With DD-PBE0 on HSE06 geometries, we obtain for a hydrogen–vacancy defect pair (H_i–V_Al) in θ-Al2O3 (C2/m) (charge +1, spin 3/2, on the Al site with 4 O at a mean 1.77 Å, about Cs symmetry, nucleus: O with 2 Al at 1.91 Å, with the most spin) an isotropic ¹⁷O hyperfine coupling a of -17.3 MHz, an axial ¹⁷O hyperfine coupling b (A∥ = a + 2b) of -45.0 MHz, a quadrupole coupling eQVzz/h of ¹⁷O of -15.9 MHz and a net spin on the atom (in its Voronoi cell) of 0.931 electrons. Calculations on an oxygen divacancy (V_O–V_O) in rutile GeO2 (charge +1, spin 1/2, about C2h symmetry, nucleus: O with 3 Ge at 1.87 to 1.88 Å, 4.36 Å from the atom with the most spin, mean of 4 alike) with DD-PBE0 on HSE06 geometries yield an isotropic ¹⁷O hyperfine coupling a of -5.05 MHz, an axial ¹⁷O hyperfine coupling b (A∥ = a + 2b) of -0.75 MHz, a quadrupole coupling eQVzz/h of ¹⁷O of 7.91 MHz and a net spin on the atom (in its Voronoi cell) of 0.004 electrons. With DD-PBE0 on HSE06 geometries, we obtain for Ge on La's site next to Si on La's site in hexagonal La2O3 (P-3m1) (charge -1, spin 1/2, about C1 symmetry, nucleus: O with 3 La at 2.24 to 2.32 Å, 3.15 Å from the atom with the most spin) (remark: this charge is never the stable one) an isotropic ¹⁷O hyperfine coupling a of -12.3 MHz, an axial ¹⁷O hyperfine coupling b (A∥ = a + 2b) of -2.23 MHz, a quadrupole coupling eQVzz/h of ¹⁷O of 1.06 MHz and a net spin on the atom (in its Voronoi cell) of 0.025 electrons. With HSE06, we obtain for Rh on Zr's site in monoclinic ZrO2 (P21/c) (charge +1, spin 1, about C1 symmetry, nucleus: O with 1 Rh at 2.03 Å and 3 Zr at 2.19 to 2.32 Å, 2.03 Å from the atom with the most spin) an isotropic ¹⁷O hyperfine coupling a of -0.01 MHz, an axial ¹⁷O hyperfine coupling b (A∥ = a + 2b) of 2.81 MHz, a quadrupole coupling eQVzz/h of ¹⁷O of -4.29 MHz, a field-gradient asymmetry η of 0.17, a net spin on the atom (in its Voronoi cell) of 0.044 electrons and a net p spin on the atom (in its PAW sphere) of 0.031 electrons. With PBEsol on HSE06 geometries, we obtain for interstitial Ag in monoclinic HfO2 (P21/c) (charge +2, spin 1/2, about Ci symmetry, nucleus: O with 1 Ag at 2.07 Å and 3 Hf at 2.17 to 2.20 Å, 2.07 Å from the atom with the most spin, mean of 2 alike) an isotropic ¹⁷O hyperfine coupling a of -30.9 MHz, an axial ¹⁷O hyperfine coupling b (A∥ = a + 2b) of -23.5 MHz, a quadrupole coupling eQVzz/h of ¹⁷O of -4.24 MHz and a net spin on the atom (in its Voronoi cell) of 0.143 electrons. Calculations on a vacancy–gallium defect pair (V_Mg–Ga_Mg) in Mg1 O1 (Fm-3m) (charge 0, spin 1/2, about Cs symmetry, nucleus: O with 6 Mg at 2.08 to 2.14 Å, 2.94 Å from the atom with the most spin, mean of 2 alike) with HSE06 (remark: HSE06, which gave the structure, may spread the hole too far) yield an isotropic ¹⁷O hyperfine coupling a of -2.13 MHz, an axial ¹⁷O hyperfine coupling b (A∥ = a + 2b) of -4.88 MHz, a quadrupole coupling eQVzz/h of ¹⁷O of -0.68 MHz, a field-gradient asymmetry η of 0.59, a net spin on the atom (in its Voronoi cell) of 0.027 electrons and a net s spin on the atom (in its PAW sphere) of 0.001 electrons. Calculations on a zinc atom occupying an yttrium lattice site in cubic Y2O3 (charge +2, spin 3/2, on the Y site with 6 O at a mean 2.28 Å, about C3 symmetry, nucleus: O with 4 Y at 2.24 to 2.35 Å, 2.73 Å from the atom with the most spin, mean of 3 alike) with PBEsol on HSE06 geometries (remark: a lower, rearranged state exists; the ground state is unsure) yield an isotropic ¹⁷O hyperfine coupling a of -2.58 MHz, an axial ¹⁷O hyperfine coupling b (A∥ = a + 2b) of -6.58 MHz, a quadrupole coupling eQVzz/h of ¹⁷O of -2.32 MHz and a net spin on the atom (in its Voronoi cell) of 0.132 electrons. With DD-PBE0 on HSE06 geometries, we obtain for Ag on Zn's site next to a vacancy of O in wurtzite ZnO (P63mc) (charge +2, spin 1/2, about Cs symmetry, nucleus: O with 4 Zn at 1.96 to 1.97 Å, 5.19 Å from the atom with the most spin) an isotropic ¹⁷O hyperfine coupling a of -2.09 MHz, an axial ¹⁷O hyperfine coupling b (A∥ = a + 2b) of -2.00 MHz, a quadrupole coupling eQVzz/h of ¹⁷O of -0.64 MHz and a net spin on the atom (in its Voronoi cell) of 0.011 electrons. With DD-PBE0 on HSE06 geometries, we obtain for a vacancy–lanthanum defect pair (V_O–La_Zr) in Hf1 O4 Zr1 (Pc) (polar orthorhombic phase, Hf and Zr in alternate (001) planes, charge 0, spin 1/2, on the O site with 1 Hf and 2 Zr at a mean 2.11 Å, about C1 symmetry, nucleus: O with 2 Hf at 2.05 to 2.13 Å and 1 Zr at 2.17 Å, 2.13 Å from the atom with the most spin) an isotropic ¹⁷O hyperfine coupling a of -7.41 MHz, an axial ¹⁷O hyperfine coupling b (A∥ = a + 2b) of -1.69 MHz, a quadrupole coupling eQVzz/h of ¹⁷O of 2.29 MHz and a net spin on the atom (in its Voronoi cell) of 0.034 electrons. Calculations on a bismuth atom occupying a silicon lattice site in quartz (SiO2) (P3221) (charge 0, spin 1/2, about C1 symmetry, nucleus: O with 1 Si at 1.60 Å and 1 Bi at 2.02 Å, 3.15 Å from the atom with the most spin) with DD-PBE0 on HSE06 geometries yield an isotropic ¹⁷O hyperfine coupling a of -58.9 MHz, an axial ¹⁷O hyperfine coupling b (A∥ = a + 2b) of -11.2 MHz, a quadrupole coupling eQVzz/h of ¹⁷O of -6.20 MHz and a net spin on the atom (in its Voronoi cell) of 0.059 electrons. With HSE06, we obtain for a chromium atom occupying a titanium lattice site in anatase TiO2 (charge +1, spin 1/2, about Cs symmetry, nucleus: O with 1 Cr at 1.78 Å and 2 Ti at 2.02 to 2.03 Å, 1.78 Å from the atom with the most spin) an isotropic ¹⁷O hyperfine coupling a of 4.84 MHz, an axial ¹⁷O hyperfine coupling b (A∥ = a + 2b) of -8.11 MHz, a quadrupole coupling eQVzz/h of ¹⁷O of -2.25 MHz, a field-gradient asymmetry η of 0.12, a net spin on the atom (in its Voronoi cell) of -0.031 electrons and a net s spin on the atom (in its PAW sphere) of -0.001 electrons. Calculations on a phosphorus–fluorine defect pair (P_Si–F_O) in O4 Si1 Zr1 (I41/amd) (charge -1, spin 1/2, about C1 symmetry, nucleus: O with 1 Si at 1.62 Å and 2 Zr at 2.12 to 2.33 Å, 2.33 Å from the atom with the most spin) with PBEsol on HSE06 geometries (remark: this charge is never the stable one) yield an isotropic ¹⁷O hyperfine coupling a of -6.71 MHz, an axial ¹⁷O hyperfine coupling b (A∥ = a + 2b) of -0.70 MHz, a quadrupole coupling eQVzz/h of ¹⁷O of -2.59 MHz and a net spin on the atom (in its Voronoi cell) of 0.011 electrons.